Mg2SiSe4 [Pnma], Si(Mg) defect, 4a (0, 0, 0) by r2SCAN with HSE06 band edges → emission FWHM at 300 K for electron capture in charge state +1 0.39 eV
2H-CuAlO2 [P63/mmc], C on O's site by r2SCAN with HSE06 band edges → 300 K emission peak width (FWHM) for capture of a VBM hole by the -1 charge state 0.49 eV
α-Sr3(PO4)2 [R-3m], Y(Sr) defect, 3a (0, 0, 0) by r2SCAN with HSE06 band edges → 300 K emission peak width (FWHM) for capture of a VBM hole by the -1 charge state 1.03 eV
C12H6Li2O4 [P21/c], O vacancy, site 4e at 0.1 0.67 0.57 by r2SCAN+rVV10 with HSE06 band edges → emission FWHM at 300 K for electron capture in charge state +1 0.69 eV
Ag2Al2Se3S [C2], F(Se) defect, 2a (0, 0.71, 0) by r2SCAN with HSE06 band edges → 300 K emission peak width (FWHM) for capture of a VBM hole by the -1 charge state 0.38 eV
Mg2HfO4 [C2/m], Va(Mg) defect by r2SCAN with HSE06 band edges → emission FWHM at 300 K for electron capture in charge state -1 0.75 eV
Ag2CdZn3Ga2S8 [P1], Va(Zn) defect, 1a (0.49, 0.83, 0.76) by r2SCAN with HSE06 band edges (remark: further charges may be stable) → emission FWHM at 300 K for electron capture in charge state -1 0.29 eV
SrCu2O2 [I41/amd], Cu(Sr) defect by r2SCAN with HSE06 band edges (remark: further charges may be stable) → 300 K emission peak width (FWHM) for capture of a VBM hole by the -3 charge state 0.44 eV
SnNb2O6 [C2/c], Va(Nb) defect by r2SCAN with HSE06 band edges → emission FWHM at 300 K for electron capture in charge state 0 0.56 eV
LiNbO3-type MgTiO3 [R3c], Mg on Ti's site by r2SCAN with HSE06 band edges → emission FWHM at 300 K for electron capture in charge state -1 0.71 eV
zircon-type HfSiO4, Al(Si) defect by DD-RSH-CAM (remark: further charges may be stable) → emission FWHM at 300 K for electron capture in charge state 0 0.80 eV
Sr2ZnTiS5 [Cmc21], Va(S) defect, 4a (0, 0.28, 0.04) by r2SCAN with HSE06 band edges (remark: further charges may be stable; By its imaginary polar vibration the perfect crystal would distort at 0 K, and these numbers are for the undistorted form) → 300 K emission peak width (FWHM) for capture of a VBM hole by the +1 charge state 0.36 eV
hexagonal Ga2S3, Ga(S) defect, 6a (0.0, 0.35, 0.87) by r2SCAN with HSE06 band edges (remark: further charges may be stable) → emission FWHM at 300 K for electron capture in charge state 0 0.44 eV
Si2SeS3 [Cm], N on S's site, site 2a at 0.62 0 0.32 by r2SCAN+rVV10 with HSE06 band edges (remark: further charges may be stable) → emission FWHM at 300 K for electron capture in charge state 0 0.53 eV
Zr3O3N2 [Cmcm], N(i) defect by r2SCAN with HSE06 band edges (remark: further charges may be stable) → emission FWHM at 300 K for electron capture in charge state 0 0.67 eV
MgZnSe2 [R3m], Fe on Mg's site by r2SCAN+rVV10 with HSE06 band edges → emission FWHM at 300 K for electron capture in charge state +1 0.28 eV
Al2MoO6 [P42/mnm], Mg on Al's site by r2SCAN with HSE06 band edges (remark: further charges may be stable) → emission FWHM at 300 K for electron capture in charge state 0 0.62 eV
Al2GeO4F2 [Pnma], Mg on Al's site by r2SCAN with HSE06 band edges (remark: further charges may be stable) → emission FWHM at 300 K for electron capture in charge state 0 0.79 eV
La(CN2)Cl [P21/m], Mg(La) defect by r2SCAN with HSE06 band edges (remark: further charges may be stable) → emission FWHM at 300 K for electron capture in charge state 0 0.55 eV
BiAl2S4 [P4/nnc], Cl(S) defect by r2SCAN with HSE06 band edges (remark: further charges may be stable) → 300 K emission peak width (FWHM) for capture of a VBM hole by the -1 charge state 0.61 eV
LiBO2 [I-42d], Si on B's site by r2SCAN with HSE06 band edges → 300 K emission peak width (FWHM) for capture of a VBM hole by the 0 charge state 1.21 eV
Mg2TeSe [Cm], Li(Mg) defect, 2a (0.75, 0, 0.21) by r2SCAN+rVV10 with HSE06 band edges (remark: further charges may be stable) → emission FWHM at 300 K for electron capture in charge state 0 0.46 eV
Li5TlO4 [P42/nmc], Mg(Tl) defect by r2SCAN with HSE06 band edges → emission FWHM at 300 K for electron capture in charge state 0 0.66 eV
Ba6Sc2Al4O15 [P2/c], Va(Ba) defect, on the 4g position, fractional coordinates 0.03, 0.25, 0.59 by r2SCAN with HSE06 band edges (remark: further charges may be stable) → emission FWHM at 300 K for electron capture in charge state -1 0.75 eV
Mg4Te3S [Pmn21], V on Mg's site, site 2a at 0 0.83 0.45 by r2SCAN+rVV10 with HSE06 band edges → emission FWHM at 300 K for electron capture in charge state +1 0.35 eV
Sr2V2O7 [C2/m], Mo(V) defect by r2SCAN with HSE06 band edges → 300 K emission peak width (FWHM) for capture of a VBM hole by the 0 charge state 0.63 eV
Ga3AlN4 [Cm], C(N) defect, 2a (0.44, 0, 0.77) by r2SCAN with HSE06 band edges → emission FWHM at 300 K for electron capture in charge state 0 0.45 eV
Y4Hf3O12 [P-1], Zr(Y) defect, Wyckoff site 2i, x = 0.11, y = 0.13, z = 0.4 by r2SCAN with HSE06 band edges (remark: further charges may be stable) → 300 K emission peak width (FWHM) for capture of a VBM hole by the 0 charge state 0.67 eV
CdZn4Se5 [I-4m2], Se on Zn's site, site 4e at 0 0 0.2 by r2SCAN with HSE06 band edges (remark: further charges may be stable) → emission FWHM at 300 K for electron capture in charge state +1 0.39 eV
SrSiN2 [P21/c], O(N) defect, 4e Wyckoff site, (x, y, z) = (0.29, 0.09, 0.92) by r2SCAN with HSE06 band edges (remark: further charges may be stable) → 300 K emission peak width (FWHM) for capture of a VBM hole by the -1 charge state 0.67 eV
KNa2P3O9 [P-1], K vacancy by r2SCAN with HSE06 band edges (remark: further charges may be stable) → emission FWHM at 300 K for electron capture in charge state 0 0.87 eV
bronze-phase TiO2, F(O) defect, Wyckoff site 4i, x = 0.13, y = 0, z = 0.5 by r2SCAN with HSE06 band edges (remark: further charges may be stable) → 300 K emission peak width (FWHM) for capture of a VBM hole by the 0 charge state 0.62 eV